Computed values

compound & space group & method & remark & result \\
\hline
Zr$_2$Ta$_2$FeCo & P42$_1$2 & PBEsol & - & ΔE$_f$ -0.17 eV/atom \\
BaSr2Lu2O6 & I4/mmm & CAM-B3LYP+SOC & - & theoretical bandgap energy 6.97 eV \\
BeMn2Se2Te & P3m1 & HSE06 & not the ground state & m$_h$* (harmonic average over directions) 0.328 m_e; largest atomic spin magnetic moment 4.539 μ_B \\
SrPt$_4$O$_8$ & R-3m & SCAN+rVV10 & doubtful: it includes the strain energy of another functional's geometry & ΔE$_f$ -0.93 eV/atom \\